Simulation summary

interstitial H atom in the vicinity of the a-HfO2/a-In3GaZn2O8 interface, host a-HfO2, depth from interface 1: 0.6 Å, bonded neighbors: 1 O at q = +1, 2 Hf and 1 Zn at q = -1 | r2SCAN (remark: one site in one model; a metastable level in HSE06; the same calculation in HSE06 missed its lab check) | E(0/-1) − EV, with EV of amorphous In3GaZn2O8: 0.59 eV
defect complex of an oxygen vacancy and an added hydrogen atom near the a-Al2O3/a-In3GaZn2O8 heterointerface, 0.4 Å deep in a-Al2O3, measured from interface 2 | HSE06 (remark: one site in one model; one charge is only metastable; the passivant doesn't stay bonded at the defect; a nearby site is lower; a lower state of another sort isn't counted; includes a wider rearrangement of the stack; its depth differs with its charge; this method missed its lab check) | E(+3/+2) − EV, with EV of amorphous In3GaZn2O8: 3.01 eV